Simulation summary

r²SCAN+rVV10 predicts that C3H9N3O3 (space group P-1) has a ΔH_f of -0.4 eV atom⁻¹.

r²SCAN+rVV10 gives NaAg3VSe4 (space group P-43m) a ΔH_f of -0.5 eV atom⁻¹.

r2SCAN predicts that BaMgZnGa (space group #160) has a ΔH_f of -0.2 eV atom⁻¹.

r2SCAN predicts that Zr3Al (space group #59) has a ΔH_f of -0.3 eV atom⁻¹.

r2SCAN gives MnRh3In2 (space group #65) a ΔH_f of -0.5 eV atom⁻¹.

r2SCAN predicts that Sc7Hf (space group #71) has a ΔH_f of 0.1 eV atom⁻¹.

r2SCAN gives Tm3Rh3Ga8 (space group #71) a ΔH_f of -0.8 eV atom⁻¹.

r²SCAN+U gives NiPt2O6 (space group #162) a ΔH_f of -0.7 eV atom⁻¹.

r2SCAN predicts that MgCd2F6 (space group P42/mnm) has a ΔH_f of -2.9 eV atom⁻¹.

r2SCAN gives Cr6NiIr5 (space group #71) a ΔH_f of -0.2 eV atom⁻¹.

r2SCAN gives TiMo5Ga2 (space group #115) a ΔH_f of -0.2 eV atom⁻¹.

r2SCAN gives HfCr2Pt9 (space group P4/mmm) a ΔH_f of -0.6 eV atom⁻¹.

r²SCAN+rVV10 predicts that CsMg4Sb3 (space group P4/mmm) has a ΔH_f of -0.6 eV atom⁻¹.

r2SCAN predicts that Sc6SbAs2S3 (space group #12) has a ΔH_f of -1.8 eV atom⁻¹.

r2SCAN gives PtCu3Zn6 (space group #11) a ΔH_f of -0.2 eV atom⁻¹.

r2SCAN predicts that Nb3Mn8Fe (space group #156) has a ΔH_f of 0.0 eV atom⁻¹.

r2SCAN predicts that Ni5GaS (space group #123) has a ΔH_f of -0.3 eV atom⁻¹.

r2SCAN predicts that PdPt2Al2 (space group P4/mbm) has a ΔH_f of -0.9 eV atom⁻¹.

r²SCAN+rVV10 predicts that RbInAs (space group #12) has a ΔH_f of -0.6 eV atom⁻¹.

r²SCAN+rVV10 predicts that Ba4RhTeI2 (space group #10) has a ΔH_f of -1.4 eV atom⁻¹.

r2SCAN predicts that La3Ru4Ge4 (space group I-43m) has a ΔH_f of -0.7 eV atom⁻¹.

r2SCAN predicts that Hf2TiRh (space group #123) has a ΔH_f of -0.5 eV atom⁻¹.

r²SCAN+rVV10 predicts that AgI2Br (space group P21/c) has a ΔH_f of -0.2 eV atom⁻¹.

r2SCAN gives KSc2InS4 (space group #187) a ΔH_f of -1.8 eV atom⁻¹.

r2SCAN predicts that VFeRuSi (space group #216) has a ΔH_f of -0.5 eV atom⁻¹.

r²SCAN+rVV10 predicts that Sr2U(SeH)Se4 (space group #36) has a ΔH_f of -1.6 eV atom⁻¹.

r2SCAN gives Ba2Au5Ge (space group #44) a ΔH_f of -0.6 eV atom⁻¹.

r²SCAN+rVV10 gives K2Ce2HfS6 (space group #12) a ΔH_f of -2.0 eV atom⁻¹.

r²SCAN+rVV10 predicts that Y3C2 (space group #166) has a ΔH_f of -0.4 eV atom⁻¹.

r2SCAN predicts that Hf6InSb2 (space group #189) has a ΔH_f of -0.4 eV atom⁻¹.

r2SCAN predicts that Cu2AgAl2 (space group #127) has a ΔH_f of -0.1 eV atom⁻¹.

r2SCAN gives Y4FePd (space group #15) a ΔH_f of -0.2 eV atom⁻¹.